ordered Ge0.1Si0.9 (I-4m2, no. 119), under uniaxial strain of -0.8% in the [100] direction by PBEsol => c lattice constant 27.30 Å, mass density 2.674 g/cm^3, mean nearest-neighbor separation 2.353 Å, d_min(Ge–first shell) 2.380 Å, longest Ge–X distance (X = first-shell neighbor) 2.385 Å, average lateral strain 0.174 %
TiIn (P4/mmm), +0.75% uniaxial strain along [100] by PBEsol => c lattice constant 4.173 Å, mass density 7.351 g/cm^3, mean nearest-neighbor separation 2.956 Å, d_min(In–first shell) 2.956 Å, longest In–X distance (X = first-shell neighbor) 2.980 Å, average lateral strain -0.204 %
Zr2Nb2MoC5 (R-3m, no. 166), ε_biax = -1.5% in the (11-20) plane by PBE => c lattice constant 38.62 Å, mass density 7.565 g/cm^3, mean nearest-neighbor separation 2.226 Å, d_min(C–first shell) 2.190 Å, longest C–X distance (X = first-shell neighbor) 2.330 Å, lattice strain Δd/d_0 of the (11-20) planes 0.972 %
Cs3CoBr5 (I4/mcm), no spin by PBE (remark: doubtful) => c lattice constant 15.03 Å [measured: Cs3CoBr5 (tetragonal, I4/mcm): a = 9.62, c = 15.16 Å]
MgZnO2 (I41/amd), +1% uniaxial strain along [100] by PBEsol => c lattice constant 8.485 Å, mass density 5.270 g/cm^3, mean nearest-neighbor separation 2.096 Å, d_min(Zn–first shell) 2.113 Å, longest Zn–X distance (X = first-shell neighbor) 2.153 Å, average lateral strain -0.304 %
Pb2HfTiO6 (P4mm), +0.75% biaxial strain in the (100) plane by PBE (remark: doubtful) => c lattice constant 4.330 Å
AlBAs2 (P-3m1, no. 164) by PBE+D3(BJ) (remark: doubtful) => c lattice constant 13.87 Å
WTeMo2O12 (P4, no. 75), ε_biax = -0.75% in the (100) plane by r2SCAN => c lattice constant 7.646 Å, mass density 5.547 g/cm^3, mean nearest-neighbor separation 1.846 Å, d_min(Te–first shell) 1.893 Å, longest Te–X distance (X = first-shell neighbor) 1.933 Å, lattice strain Δd/d_0 of the (100) planes 0.321 %